DFT results

## CoTa2F12 (P-1)
r²SCAN+U+rVV10 and HSE06 results
ε_inf: 2.27
ε_ion: 3.21
refractive index: 1.51
Δn: 0.008
normal-incidence reflectance below the band gap: 0.041
electronic part of the polarisability (αel): 13.9 Å³ per formula unit

## Ti2Mg2BaO7 (Imm2, No. 44)
r2SCAN results
remark: has imaginary modes
ε_inf: 4.62
refractive index: 2.15
Δn: 0.148
normal-incidence reflectance below the band gap: 0.133
electronic part of the polarisability (αel): 18.0 Å³ per formula unit
highest infrared-active longitudinal optical mode frequency: 783 cm-1

## CsP4N7 (Pnma)
HSE06 results
ε_inf: 3.98
refractive index: 1.99
Δn: 0.028
normal-incidence reflectance below the band gap: 0.110
electronic part of the polarisability (αel): 17.5 Å³ per formula unit

## Mn4NiO8 (C2/m, No. 12)
HSE06 results
ε_inf: 5.30
refractive index: 2.30
Δn: 0.673
normal-incidence reflectance below the band gap: 0.156
electronic part of the polarisability (αel): 20.5 Å³ per formula unit